Calculations on La on Zr's site next to interstitial F in monoclinic ZrO2 in P21/c with HSE06 (remark: F_i can rearrange into a lower defect) yield an association energy for E_F at midgap (energy released on pairing) of 0.49 eV and an association energy for E_F at the CBM (energy released on pairing) of 0.49 eV.
Calculations on the (F_N–Mg_Ga) defect complex in wurtzite GaN with r²SCAN yield an association energy for F_N•• + Mg_Ga′ ⇌ (F_N-Mg_Ga)• (energy released on pairing) of 1.46 eV and an association energy for F_N× + Mg_Ga′ ⇌ (F_N-Mg_Ga)′ (energy released on pairing) of 0.74 eV.
With r²SCAN, we obtain for the (Sn_Hf–Ti_Hf) defect complex in monoclinic HfO₂ in P2₁/c an association energy for Sn_Hf× + Ti_Hf× ⇌ (Sn_Hf-Ti_Hf)× (energy released on pairing) of 0.04 eV, an association energy for Sn_Hf× + Ti_Hf′ ⇌ (Sn_Hf-Ti_Hf)′ (energy released on pairing) of 0.06 eV and an association energy for Sn_Hf′′ + Ti_Hf′ ⇌ (Sn_Hf-Ti_Hf)′′′ (energy released on pairing) of -0.15 eV.
Calculations on the (La_Zr–Si_Hf) defect complex in ordered Hf₀.₅Zr₀.₅O₂ in Pc (ordered alloy phase) with HSE06 yield an association energy for E_F at midgap (energy released on pairing) of 0.81 eV and an association energy for neutral pair from neutral constituents (energy released on pairing) of 1.01 eV.
With HSE06, we obtain for the (Mg_Si–Cᵢ) defect complex in 4H-SiC (remark: Mg_Si–C_i(+2) can rearrange into a lower defect; Mg_Si–C_i can rearrange into a lower defect) an association energy for Mg_Si× + Cᵢ•• ⇌ (Mg_Si-Cᵢ)•• (energy released on pairing) of 2.68 eV.
With PBE0, we obtain for B on Si's site next to interstitial O in β-Si3N4 in P63/m (remark: the host may rearrange around B_Si–O_i(-3); B_Si–O_i can rearrange into a lower defect; the host may rearrange around O_i(-2)) an association energy for B_Si′ + Oᵢ′′ ⇌ (B_Si-Oᵢ)′′′ (energy released on pairing) of -0.50 eV.
With HSE06, we obtain for the (N_O–N_O) defect complex in α-quartz SiO₂ (remark: the host may rearrange around N_O–N_O(0); N_O–N_O(0) may not be converged) an association energy for N_O× + N_O× ⇌ (N_O-N_O)× (energy released on pairing) of 1.15 eV.
Calculations on S on O's site next to Zr on Ga's site in β-Ga2O3 in C2/m with r²SCAN yield an association energy for S_O•• + Zr_Ga• ⇌ (S_O-Zr_Ga)••• (energy released on pairing) of -1.03 eV and an association energy for S_O× + Zr_Ga• ⇌ (S_O-Zr_Ga)• (energy released on pairing) of -0.56 eV.
With HSE06, we obtain for the (Ga_Si–In_Si) defect complex in diamond cubic Si an association energy for Ga_Si′ + In_Si× + h⁺ ⇌ (Ga_Si-In_Si)× (energy released on pairing) of 0.98 eV, an association energy for Ga_Si′ + In_Si× ⇌ (Ga_Si-In_Si)′ (energy released on pairing) of 0.33 eV and an association energy for Ga_Si′ + In_Si′ ⇌ (Ga_Si-In_Si)′′ (energy released on pairing) of -0.63 eV.
Calculations on the (As_C–Hᵢ) defect complex in C in Fd3̄m with HSE06 yield an association energy for As_C• + Hᵢ× ⇌ (As_C-Hᵢ)• (energy released on pairing) of -0.31 eV and an association energy for As_C• + Hᵢ′ ⇌ (As_C-Hᵢ)× (energy released on pairing) of 1.12 eV.
Calculations on the (Si_Zn–V_Zn) defect complex in wurtzite ZnO with r²SCAN yield an association energy for Si_Zn•• + V_Zn× ⇌ (Si_Zn-V_Zn)•• (energy released on pairing) of 0.82 eV, an association energy for Si_Zn•• + V_Zn′ ⇌ (Si_Zn-V_Zn)• (energy released on pairing) of 1.48 eV and an association energy for Si_Zn•• + V_Zn′′ ⇌ (Si_Zn-V_Zn)× (energy released on pairing) of 2.07 eV.
Calculations on Ga on Al's site next to Ga on Al's site in θ-Al2O3 in C2/m with HSE06 yield an association energy for Ga_Al× + Ga_Al× ⇌ (Ga_Al-Ga_Al)× (energy released on pairing) of 0.00 eV.